amorphous SiO2 with 4.1 OH per nm², reaction [C2H2N3]* + Mo(CO)6 → [C2H2N3]Mo(CO)5* + CO at a full inhibitor layer of 1,2,4-triazole (bound by triazole + OH* → C2H2N3* + H2O; 3.4 per nm²), 1.45 nm² cell
functional: r²SCAN+rVV10
remark: an unconfirmed saddle; one patch of a glass that a learned potential made; the slab has a lower form
transition-state Bader charge of the reacting N atom: -1.22 e
transition-state Bader charge of the reacting Mo atom: 1.45 e
transition-state Bader charge of the reacting C atom: 1.11 e

gaseous IrS⁺, quintet, cation of: iridium monosulfide
functional: PBE0-D3(BJ)//ωB97X-D3(BJ)
remark: the triplet is spin-contaminated, so the true gap may differ much
electronic energy difference (triplet minus quintet): 0.44 eV

Si-O bond breaking by HF2⁻(aq) in SiO2 modeled as a Si(OH)3-OSi(OH)3 cluster, 6 additional explicit water molecules, 1 M etchant, associative mechanism
functional: LC-ωPBE-D3(BJ)/SMD//B3LYP-D4
remark: this method missed its lab check
ΔG(separated reactants → reactant complex) at 25 °C: -2.5 kJ/mol
Gibbs free energy of the first transition state (Si-F bond formation) relative to the separated reactants at 25 °C: 45.9 kJ/mol
G_rel of the intermediate (adduct, 25 °C, separated reactants as reference): 18.6 kJ/mol
relative Gibbs energy of TS2 (Si-O cleavage and H transfer, 25 °C, separated reactants = 0): 37.7 kJ/mol
Gibbs free energy of the product complex relative to the separated reactants at 25 °C: 4.9 kJ/mol

reaction of the silicon oxynitride model cluster Si(OSiH3)(NH2)2-NHSiH3 with HF in water to break the Si–N bond, 3 additional explicit water molecules, 1 M etchant, associative mechanism
functional: PBE0-D3(BJ)/SMD//B3LYP-D4
remark: this method missed its lab check
ΔG‡ of TS4 (H transfer) measured from the separated reactants at 25 °C: -15.2 kJ/mol
Gibbs free energy change from the separated reactants to the fourth intermediate (an adduct) at 25 °C: -16.0 kJ/mol
G(TS5, Si–N cleavage) − G(separated reactants) at 25 °C: -9.9 kJ/mol
Gibbs free energy of the product complex relative to the separated reactants at 25 °C: -84.6 kJ/mol

vacant O site near the interface of amorphous Al2O3 on bixbyite-phase In2O3(001), 0.0 Å into the bixbyite In2O3 from interface 1, total charge +1, reaction: H in the O vacancy → the vacancy + H on a nearby anion
functional: r²SCAN + harmonic transition-state theory
remark: one path at one site in one model; the products have a lower arrangement; only H's modes are counted; no tunnelling; not checked against measurements
ratio of reverse rate constants for H and D, kr(H)/kr(D), at 125 °C: 4.5
ratio of reverse rate constants for H and D, kr(H)/kr(D), at 400 °C: 2.6

the reactant complex of the gas-phase protolysis MoH2Cp2 + HCl → MoH2CpCl + CpH, singlet
functional: r²SCAN-D4//ωB97X-D3(BJ)
remark: not checked against measurements
enthalpy relative to the separated reactants at 298 K: -36.8 kJ/mol

layered hexagonal Al0.75Sc0.25N doped with 12.5 cat% B, held flat, fully relaxed, single Al30Sc12B6N48 SQS
functional: r²SCAN+rVV10
ECN of N: 3.2
mean bond distance of N to its bonded neighbours: 1.817 Å

V_O + H near the HfO2/Si(001) interface, 0.3 Å into the amorphous HfO2 from interface 1, the upper (001) face of Si against HfO2
functional: HISS
remark: one site in one model; the defect moves or rebonds away from this site; a nearby site is lower; not checked against measurements
Eb(H) at constant q = 0 (vs. free H atom, Eb > 0 means bound): 1.43 eV
Eb vs. free H atom (EF = EC of Si, positive if bound): 1.94 eV

bixbyite In2O3 in Ia-3, #206, zinc-on-indium substitution (Zn_In), 1 × 10²⁰ cm⁻³ defects in the -1 charge state on C2 indium sites, excluding phonon scattering by free carriers
functional: HSE06 (partly with r²SCAN force constants) + T-matrix and Boltzmann transport
remark: the same calculation in r2SCAN missed its lab check on dopants that give free carriers; the defect's scattering is probably a little low
phonon heat conductivity at a temperature of 200 K: 20.6 W m⁻¹ K⁻¹
phonon heat conductivity at a temperature of 400 K: 9.00 W m⁻¹ K⁻¹
phonon heat conductivity at a temperature of 600 K: 6.07 W m⁻¹ K⁻¹

the reaction Sc(Me-amd)3* → Sc(CH3NC(CH3)NCH2)(Me-amd)2* + H* on Al/Sc-terminated Al3Sc(111), Me-amd: N,N'-dimethylacetamidinate
functional: RPBE//rev-vdW-DF2
remark: the reactant is unbound in this method, so this means little
intrinsic activation energy of the surface step, from the adsorbed reactant: 1.17 eV

tetragonal BaTiO3(001) film (space group P4mm) between two short-circuited SrO-terminated SrRuO3(001) electrodes, 17 cation planes thick, ending in TiO2, cubic perovskite SrRuO3 strained to fit the film, abrupt single-domain model, with Zr in place of all the outermost cations at its top interface, polarized away from the top interface, at the interface that the polarization points toward
functional: r²SCAN+rVV10
remark: not checked against measurements
distance between the film's outermost cation plane and the first electrode plane: 1.88 Å
rumpling of the electrode's first atomic plane: 0.10 Å
Q_Bader/A of the electrode's nearer half: 0.80 e/nm²
average Bader charge per O atom in the film's outermost O layer: -1.31 e
maximum O–cation rumpling at the film's termination (positive for O outward): -0.07 Å

monoclinic ZrO2(-111), hydroxylated (4.5 bridging OH per nm²), reaction O-H* + MoO2Cl2 → O-MoO2Cl* + HCl at a full inhibitor layer of butanal (bound by butanal + H* → C4H9O*; 3.0 per nm²), 1.33 nm² surface unit cell
functional: ωB97M-V//r²SCAN+rVV10
remark: not checked against measurements; a lower path may exist; from a constrained structure, not a true saddle; the top may be a constrained point on the way into the layer
apparent activation energy relative to the separated reactants: -0.35 eV
transition-state destabilization by the inhibitor (positive if raised), inhibited minus uninhibited surface at their respective best sites: 1.80 eV

CH3CH* + O* → CH3C* + OH* step on the (0001) surface of Co
functional: RPBE//rev-vdW-DF2
Ea relative to separately adsorbed reactants: 1.13 eV

a-In–Ga–Zn–O with cation ratio In:Ga:Zn = 2:3:1, Zn atom (neighbours O at 1.93, 1.93, 2.03 and 2.10 Å; nearest metal Ga at 2.74 Å; 2.23 Å from the defect) at an O vacancy (charge +1; the missing O was bonded to 2 In, 1 Ga and 1 Zn; nearest metals In at 1.9 Å, Zn at 2.2 Å, In at 2.4 Å, Ga at 2.6 Å and Ga at 3.7 Å)
functional: HSE06 on r²SCAN geometries
remark: a learned potential made the glass; it may ionize in a larger cell; this form is never the stable one in HSE06
local s spin magnetization inside the PAW sphere: 0.006 electrons
p-orbital spin population in the atom's PAW sphere: 0.005 electrons
local d spin magnetization in the PAW sphere: 0.007 electrons

molybdenum (100) surface, bare before adsorption, with 5.1 × 10¹⁴ N atoms/cm² adsorbed, reaction NH3(g) → N(surface) + 3/2 H2(g), surface unit cell of 0.79 nm²
functional: rev-vdW-DF2//r²SCAN+rVV10
remark: r2SCAN+rVV10 missed its lab check; r2SCAN+rVV10's magnetism here may be an artefact
average ΔE of reaction over the coverage range from zero to the present coverage: -1.74 eV

Ru(PF3)5(a) → Ru(PF3)4(a) + PF3(a) on oxygen-precovered ruthenium (0001) at 7.5 O nm⁻², 1.59 nm² surface supercell
functional: harmonic transition-state theory on r²SCAN+rVV10//rev-vdW-DF2
remark: the same calculation in rev-vdW-DF2 missed its lab check on clean surfaces' barriers
log10(kf/s⁻¹) at 200 °C: 2.8
log10(kf/s⁻¹) at 300 °C: 4.5
log10(kf/s⁻¹) at 400 °C: 5.7
log₁₀ of the reaction probability per gas-surface collision at 300 °C, without blocking by the layer: -5.5

4H-SiC, tin-on-carbon substitution (Sn_C), 4H polytype, C(h) site, q = +1, 1 unpaired electron, no phonon-carrier scattering, directionally averaged
functional: PBEsol (partly with r²SCAN force constants) + T-matrix and Boltzmann transport
remark: the same calculation in r2SCAN missed its lab check on dopants that give free carriers; the defect's scattering is probably a little low; leaves out scattering by the defect's spin or reorientation; rough, as its electronic state depends on the k-points; sensitive to a small gap between the defect's levels
n_defect for a 10% reduction in κL at room temperature: 1e+18 cm⁻³
n_defect for a 50% reduction in κL at room temperature: 2.3e+19 cm⁻³

Ga-P bond breaking by OH⁻(aq) in GaP modeled as a Ga(OH)2(H2O)-PH2 cluster, hydrolysis in 1 M etchant with 2 extra explicit solvent waters
functional: LC-ωPBE-D3(BJ)/SMD//B3LYP-D4
remark: this method missed its lab check; includes the metal's uptake of water; the metal may hold too few waters
ΔG(separated reactants → reactant complex) at 25 °C: -60.0 kJ/mol
Gibbs energy at 25 °C of transition state 1 (Ga–O formation with Ga–P scission) with respect to the infinitely separated reactants: 39.5 kJ/mol
Gibbs energy of the intermediate relative to the separated reactants (with the bond broken and no new group other than water on the metal, 25 °C): 14.7 kJ/mol
TS2 free energy referenced to the free reactants (H-transfer step, T = 25 °C): 13.0 kJ/mol
Gibbs free energy of the product complex relative to the separated reactants at 25 °C: -65.0 kJ/mol

asymmetric 38.8° grain boundary (-8 -11 10)/(16 -5 -2) (Σ95) in fcc Ir
functional: LAK + Landauer transport
remark: the same calculation in r2SCAN missed its lab check
specific resistance: 0.692 fΩ m²
mean reflection coefficient for electrons arriving from the (-8 -11 10) grain: 55.8 %
mean reflection coefficient for electrons arriving from the (16 -5 -2) grain: 58.7 %
area-normalized Landauer conductance: 0.8273 ×10¹⁵ S/m²

β-Si3N4, boron-on-nitrogen substitution (B_N), Wyckoff position 2c, coordinated by 3 Si at an average distance of 1.73 Å
functional: DD-RSH-CAM
emission linewidth at room temperature for hole capture by the -1 charge state: 0.68 eV

bare GaAs(110), Cl atom (bonded to Hf, and to Ga of the surface; one of 2 alike) of intact adsorbed HfCl4, coverage 0.74 per nm²
functional: PBEsol ΔSCF on r²SCAN+rVV10 geometries
remark: not checked against measurements
Cl 2p3/2 binding energy minus that of Cl bonded to Hf in gaseous HfCl4: -2.17 eV

SiBr2N(CH3)2 adsorbed on Si-terminated TaSi2(10-12)
functional: RPBE//rev-vdW-DF2
remark: the same calculation in rev-vdW-DF2 missed its lab check
formation energy relative to CH4(g), NH3(g), SiH4(g), HBr(g) and H2(g): 0.16 eV

a free-standing (111) film of 5 cation layers cut from non-polar orthorhombic (Pbcn) HfO2, indexed on a 4.9 × 5.7 × 5.2 Å cell, with 4 H2O taken up on each face per 48 Å² cell
functional: LDA on r²SCAN+rVV10 geometries
remark: the same calculation in r2SCAN+rVV10 missed its lab check
surface formation energy (mean of both faces, relative to the crystal and free H2O at 0 K): -0.72 J m-2
[E(slab + n H2O) − E(bare slab) − n E(H2O)]/n: -1.718 eV

diffusion of the Ni self-interstitial along the Σ11 (113)[1-10] symmetric tilt grain boundary in fluorite NiSi2
functional: RPBE
remark: not checked against measurements; the defect's lowest form includes an antisite, and might come apart
barrier height for diffusive migration along [1-10]: 0.56 eV